Within RPBE//rev-vdW-DF2, the dissociation step *Al(CH3)3 → *Al(CH3)2 + *CH3 on Al/Mo(321) with 5.4 Al atoms per nm² already on the surface (periodic surface cell of 1.11 square nanometres) (remark: an adsorbed state may be short-lived; it may split as it lands; the barrier may be too low, as DFT didn't follow the whole path) is found to have a transition-state energy relative to the adsorbed reactant of 0.05 eV.
Within rev-vdW-DF2, Rh(EtCp)(cod) adsorbed on Rh(211) precovered with 1.1 (EtCp) per nm² (1.78 nm² cell, cod: 1,5-cyclooctadiene) (remark: an adsorbate's ring lies on the surface, and has nearly left its metal) is found to have a shortest bond from adsorbate Rh to surface Rh of 2.65 angstrom, a closest C(ads)–Rh(surf) contact of 2.15 angstrom, a max. C-C bond length (adsorbate) of 1.54 angstrom and a d_max(Rh-C) within the adsorbate of 2.19 angstrom.
zb-ZnO:Ce with Ce on 2.08% of cation sites and compensating cation vacancies on 2.08% (cell and ions relaxed to zero stress, single Zn46CeO48 SQS cell) was studied in PBEsol (remark: not checked against measurements), where its energy relative to the wurtzite phase equals 14.5 meV per formula unit.
An O atom (bonded to 2 In and 2 Ga at 1.94 to 2.34 Å) in amorphous In-Ga-O with In:Ga = 3:1 (pristine structure from quench run 7) was studied in r2SCAN with semicore states (remark: such values missed their lab check; a learned potential made the glass), where its oxygen-17 quadrupolar coupling C_Q equals 2.22 MHz.
bismuth interstitial in amorphous W39Si23N38 (geometry-optimized from the largest cavities, site average) was studied in r²SCAN (remark: not checked against measurements; a learned potential made the glass; an estimate, as the glass settled further at some sites; the glass settled further at some sites), where its E_sol vs. bulk Bi equals 2.29 eV.
Within r2SCAN ΔSCF, Cl on O's site in monoclinic ZrO2 in P21/c (charge +3, on the O site with 3 Zr at 2.05 to 2.16 Å, atom: Cl with 2 O at 1.80 to 2.10 Å and 5 Zr at 2.50 to 3.30 Å, part of the defect) (remark: such values missed their lab check, which had only other elements; metastable, as the same atoms form a lower defect) is found to have a Cl 2p core-level shift with respect to Cl_O in the +1 charge state of 2.20 eV, an initial-state term of ΔEB(Cl 2p) (reference: Cl on the O site, defect charge +1) of 2.75 eV and a final-state contribution to the Cl 2p core-level shift relative to Cl on the O site in charge state +1 of -0.55 eV.
Within r²SCAN, Ir on C's site in Si2CN4 in Aea2 is found to have a d_min(Ir–N), q = -1 of 1.70 angstrom, an Ir displacement from the ideal lattice site, charge state -1 of 0.87 angstrom, a d_min(Ir–N), q = -2 of 1.78 angstrom, an Ir displacement from the ideal lattice site, charge state -2 of 1.16 angstrom, a d_min(Ir–C), q = -4 of 1.96 angstrom and an Ir displacement from the ideal lattice site, charge state -4 of 1.79 angstrom.
Within BEEF-vdW on rev-vdW-DF2 geometries, an ordered monolayer of the thiol C6H6S (R-SH → RS* + H*, R = phenyl, H* on a surface anion) on bare rutile GeO2(110) (4.2 molecules per nm², 3 per cell) (remark: this kind of calculation missed its lab check; sensitive to the slab's thickness; such changes were mostly too negative; not every molecule is bonded to the surface; protons moved, so the layer isn't quite the equation's product) is found to have a WF shift vs. uncoated substrate (flat-band vacuum-level step) of -1.45 eV.
inward diffusion of C at the Ni/Si-terminated NiSi(010) surface (axes b < a < c, 1.7 C atoms/nm², from its most stable site on the surface to that up to 2.15 Å deep) was studied in BEEF-vdW on rescaled rev-vdW-DF2 geometries (remark: not checked against measurements; the saddle leads to a state with a displaced host atom), where its overall classical barrier height (ZPE excluded) equals 1.38 eV.
Within transition-state theory on r2SCAN+rVV10, the reaction Ge-Se + NH3 → Ge-NH2 + H-Se of one molecule with one Ge-Se bond in amorphous GeSe (at one 2.43 Å bond picked for a low transition state, with the attacked Ge bonded to 2 Se and 2 Ge, and the leaving Se to 2 Ge at an angle of 94° to the bond) (remark: not checked against measurements; a learned potential made the glass; the highest of 2 saddles; no tunnelling or back reaction) is found to have a log10 prefactor (s⁻¹, incl. ZPE term, 25 °C) of 14.8, a log10 of the first-order rate constant in s⁻¹ at 400 °C for a molecule adjacent to the bond of 3.1, a log₁₀ of the pseudo-first-order rate constant per bond in s⁻¹, in equilibrium with gas at 1 bar and 400 °C of -2.3, a log10 prefactor (s⁻¹, incl. ZPE term, 400 °C) of 13.5, a log10 of the first-order rate constant in s⁻¹ at 900 °C for a molecule adjacent to the bond of 7.2 and a log₁₀ of the pseudo-first-order rate constant per bond in s⁻¹, in equilibrium with gas at 1 bar and 900 °C of 1.2.
Within HSE06-D3(BJ)//r2SCAN+rVV10, the ligand transfer F* + TaCl5 → Cl* + TaFCl4, which hands Cl to a top Al atom (originally bonded to 3 O and 3 F) on fluorinated α-Al2O3(0001), with 15.3 F per nm² (1.37 nm² cell) (remark: not checked against measurements; a surface atom is also pulled from its site; the product has a lower form) is found to have a ΔE_rxn (separated reactants → separated products) of 2.51 eV and a desorption energy of the product molecule of 0.88 eV.
Within harmonic transition-state theory on r2SCAN+rVV10//rev-vdW-DF2, Si2H6* → 2 SiH3* over Si-terminated tetragonal MoSi2(112) bearing 6.5 Br atoms/nm² (periodic surface cell of 1.24 square nanometres) (remark: the same calculation in rev-vdW-DF2 missed its lab check on clean surfaces' barriers; the layer has a lower arrangement that the search missed; the surface itself rearranges; DFT didn't follow the whole path) is found to have a base-10 logarithm of the reaction probability per incident gas molecule at 300 °C, if not blocked by the layer of -17.2.
Within r²SCAN, NaCl-type AlN with 12.5% Ga and 12.5% Lu substitution on the cation sublattice (cell and ions relaxed to zero stress, single Al36Ga6Lu6N48 SQS cell) (remark: the same calculation in r2SCAN+rVV10 missed its lab check) is found to have an energy relative to the wurtzite phase of 408.6 meV per formula unit.
Within r2SCAN+rVV10//rev-vdW-DF2, bromine transfer from ScBr2* to the Sc/Si-terminated ScSi(010) surface (c < a < b axis convention) to give ScBr* and Br* (remark: this method puts whole depositions too far uphill) is found to have a reaction energy for separately adsorbed reactants and products of 0.77 eV.
A defect pair of P on the Te site and As on the Te site in zinc-blende CdTe (charge +1, Cs symmetry, local vibrational mode: the 2nd highest of 4) was studied in PBEsol at r2SCAN's lattice, where its harmonic wavenumber for a supercell of 64 lattice sites with single-k-point sampling equals 278 cm⁻¹.
Within r2SCAN+rVV10 on rescaled rev-vdW-DF2 geometries, subsurface interstitial F under the Si-terminated Mo3Si(110) surface (the most weakly bound atom of an adsorbed layer of 4.4 F atoms/nm² (3 per cell), with the others left on the surface, most stable site up to 2.15 Å deep) (remark: the same calculation in rev-vdW-DF2 missed its lab check on pure metals) is found to have an energy relative to adsorbed F of 5.15 eV.
zinc-doped GaAlAs2 (P-4m2) with [Zn_Al] = 1.4×10²¹ cm⁻³ (12.5% of that sublattice) (atomically ordered alloy, neutral dopants on a regular lattice, r2SCAN cell of the dopant-free crystal, SOC off) was studied in LAK on r2SCAN geometries (remark: the same calculation in HSE06 missed its lab check), where its Drude optical mass parallel to c for the rigid valence bands of the undoped host with the same number of holes equals 0.527 m0 and its rigid-band in-plane (⊥ c) optical effective mass of the undoped host at the same hole density equals 0.525 m0.
Within transition-state theory on HSE06-D3(BJ)//r2SCAN+rVV10, the reaction O-H* + InMe3 → O-InMe2* + CH4 (first ligand exchange) on Si0.5Ge0.5(100), with OH on each dimer's Si and H on its Ge, on alternate sides of the row (1.22 nm² cell) (remark: r2SCAN+rVV10 missed its lab check on barriers; one random arrangement of the alloy) is found to have a log10 of the reaction rate per free site in s⁻¹ from the gas at 1 Torr and 100 °C of 2.9, a log10 of the reaction rate per free site in s⁻¹ from the gas at 1 Torr and 200 °C of 2.1, a log10 of the reaction rate per free site in s⁻¹ from the gas at 1 Torr and 300 °C of 1.6, a log10 of the reaction rate per free site in s⁻¹ from the gas at 1 Torr and 400 °C of 1.3, a log10 k (s⁻¹) for barrier crossing from the adsorbed state, 100 °C of 3.2 and a log10 k (s⁻¹) for barrier crossing from the adsorbed state, 200 °C of 5.3.
Within HSE06//r2SCAN+rVV10, initially bare GaAs(110), after adsorbing 1.5 H per nm² (1.35 nm² cell) (remark: r2SCAN+rVV10 missed its lab check on level shifts) is found to have an E_vac(modified) − E_vac(unmodified), each relative to the potential deep in the slab of -0.03 eV.
Within collision-limit rate theory on CCSD(T)//ωB97X-D3(BJ), the gas-phase conversion of Ti(NH2)3Cl to Ti(NH2)4 via protonolysis by NH3 with release of HCl (remark: the same calculation in ωB97M-V missed its lab check on rates; no saddle was found, and the real rate may be far lower) is found to have a log10 of the upper-bound bimolecular rate constant in cm³/(molecule·s) at 100 °C (high-pressure limit) of -23.1, a log10 of the upper-bound bimolecular rate constant in cm³/(molecule·s) at 200 °C (high-pressure limit) of -20.0, a log10 of the upper-bound bimolecular rate constant in cm³/(molecule·s) at 300 °C (high-pressure limit) of -18.0 and a log10 of the upper-bound bimolecular rate constant in cm³/(molecule·s) at 400 °C (high-pressure limit) of -16.6.
Within r²SCAN, one impact of a neutral 50 eV Ar atom on fluorinated monoclinic HfO2(-111), with 18.3 F per nm², after adding 6.1 HF per nm² (normal incidence, impact line 1.12 Å from a H atom 2.2 Å below the top and 0.58 Å from an O atom 2.9 Å below the top, slab at 0 K, at peak force on the projectile) (remark: not checked against measurements; one trajectory, not a mean) is found to have a potential energy relative to the slab at rest and the projectile at infinity of 16.33 eV.
C on the O site in α-Ga2O3 in R-3c, #167 (defect charge -1, spin moment 1 μB, scattering by free carriers excluded, direction-averaged) was studied in PBEsol (partly with r2SCAN force constants) + T-matrix and Boltzmann transport (remark: the same calculation in r2SCAN missed its lab check on dopants that give free carriers; the defect's scattering is probably a little low; leaves out scattering by the defect's spin or reorientation; the change in the bonds probably reaches beyond the atoms calculated), where its critical defect density nc for a 10% loss of lattice thermal conductivity (LTC) at 300 K equals 2e+20 cm⁻³.
Within r²SCAN, a Zn atom (bonded to 5 O; 2.60 Å from the defect) at interstitial H (charge -1; as a hydroxyl; nearest metals Ga at 2.4 Å, Ga at 2.5 Å, Ga at 2.5 Å, Ga at 2.6 Å and Zn at 2.6 Å) in amorphous Ga-Zn-O with Ga:Zn = 5:1 (remark: not checked against measurements; a learned potential made the glass; metals trap two of the electrons; includes a lasting rearrangement of the glass; without the cell's charged background, about 0.2 eV higher per unit of positive charge; with the core hole its sign may differ) is found to have a Zn 1s binding energy shift in the initial-state approximation, relative to the Zn mean in the pristine film of 0.36 eV and an initial-state zinc 1s core-electron binding energy minus that of the same atom without the defect of 0.43 eV.
The etch step (*O)3Si(OH) + H2O(g) + H2O(g) → (*O)2Si(OH)2 + *OH + H2O(g) (H2O breaking the Si-O back bond, with a second H2O as the proton's relay) on α-cristobalite SiO2(101) with 4.9 NH2 per nm² (1.63 nm² cell) was studied in r2SCAN+rVV10 (remark: the surface is metastable, as it has a lower form), where its pre-reaction highest occupied energy level of the slab with respect to vacuum equals -6.13 eV, its E_LUMO − E_vac of the slab before reaction equals -0.61 eV and its change in the slab's outward dipole per simulation cell on going from the unreacted surface to the saddle point equals 0.17 e Å.